Calculated properties

| compound | symmetry | system | method | remark | diffusion activation energy at the equilibrium vacancy concentration under W-rich conditions [eV] | diffusion activation energy at the equilibrium vacancy concentration under C-rich conditions [eV] |
|---|---|---|---|---|---|---|
| tungsten carbide | P-6m2 | Ni diffusion by exchange with a vacancy, on W's site, paired with a vacancy of W, rich limits set by the pure elements or spontaneous vacancies, ignoring other compounds | PBEsol on r2SCAN geometries | the same calculation in r2SCAN missed its lab check; diffusion in real samples may be far faster | 9.77 | 9.28 |